formula  space group  functional  remark  B/G  longitudinal sound velocity [km/s]  shear wave velocity [km/s]  average sound velocity [km/s]  Debye temperature [K]  minimum lattice thermal conductivity [W/(m K)]
Ca₂Pt₄InGe₃  No. 115  DFT-r2SCAN  metallic, and in good metals electrons carry most of the heat  6.12  3.67  1.34  1.53  169  0.49
Sr₃CaNb₂O₉  No. 14  DFT-r2SCAN  -  1.90  6.62  3.68  4.10  509  1.4
HoAu  No. 63  DFT-r2SCAN  metallic, and in good metals electrons carry most of the heat  5.44  3.01  1.16  1.31  137  0.36
GaBi  C2/m  r²SCAN+rVV10  metallic, and in good metals electrons carry most of the heat  5.38  2.75  1.06  1.20  121  0.31
LaScMgZn  P4mm  DFT-r2SCAN  metallic, and in good metals electrons carry most of the heat  1.99  4.17  2.29  2.55  261  0.57
Al₄SnO₇  No. 31  DFT-r2SCAN  -  1.43  5.46  3.29  3.64  454  1.2
Y₃Al₂Ge₄  No. 12  DFT-r2SCAN  metallic, and in good metals electrons carry most of the heat  1.56  5.30  3.12  3.45  369  0.83
Mg₂ZnInGa  No. 11  DFT-r2SCAN  metallic, and in good metals electrons carry most of the heat  2.51  4.06  2.07  2.32  252  0.61